r²SCAN+rVV10 run on tetragonal Sr4Ag3Bi8 (P-4m2) finished: n(Ag 4d) per atom summed over filled states = 9.8, occupied Ag 4d band centre relative to EF = -4.85 eV, n(Bi 6s) per atom summed over filled states = 1.9, occupied Bi 6s band centre relative to EF = -10.61 eV, n(Bi 6p) per atom summed over filled states = 3.8, occupied Bi 6p band centre relative to EF = -1.93 eV